First-principles data

formula, space group, method, density of states within about 0.4 eV of the Fermi level [states/eV per atom]
Hf6NbC7, R-3m, HSE, 0.145